First-principles data

Ag diffusion along the Σ3 (112)[1-10] symmetric tilt grain boundary in bcc Mo was studied in RPBE (remark: the same calculation in r2SCAN missed its lab check), where its segregation energy from its most stable site in bulk Mo (negative if bound) equals -0.35 eV.